First-principles data

cyclo[C(CHC)CHCHCHCH] adsorbed on Ru(0001) precovered with 2.0 CN per nm² (1.02 nm² cell) was studied in rev-vdW-DF2, where its smallest bond length between C of the adsorbate and Ru of the surface equals 1.98 angstrom and its longest C–C bond in the adsorbed species equals 1.48 angstrom.